Calculations on the reaction Al(C2H5)2(EtCp)* → Al(C2H5)(EtCp)* + C2H5* on Al-terminated NiAl(100) with harmonic transition-state theory on RPBE//rev-vdW-DF2 (remark: an adsorbate's ring lies on the surface, and has nearly left its metal) yield a log10 k$_{fwd}$ (s⁻¹) at 200 °C of 6.8, a log10 k$_{fwd}$ (s⁻¹) at 300 °C of 7.9, a log10 k$_{fwd}$ (s⁻¹) at 400 °C of 8.7 and a log10 of the site-normalized backward rate constant in s⁻¹ at unit coverages, 300 °C of 2.4.
Calculations on the surface reaction W(CH$_{3}$)$_{6}$(a) → W(CH$_{2}$)(CH$_{3}$)$_{5}$(a) + H(a) on the Si termination of tetragonal WSi$_{2}$(112) in the presence of 7.2 preadsorbed H atoms per nm² (lateral cell area: 1.24 nm²) with harmonic transition-state theory on rev-vdW-DF2 (remark: this method missed its lab check on clean surfaces' barriers; only an estimate, as no saddle converged; may be too fast, as any rise to the separated fragments isn't counted) yield a log10 k$_{fwd}$ (s⁻¹) at 200 °C of 4.6, a log10 k$_{fwd}$ (s⁻¹) at 300 °C of 5.9 and a log10 k$_{fwd}$ (s⁻¹) at 400 °C of 6.7.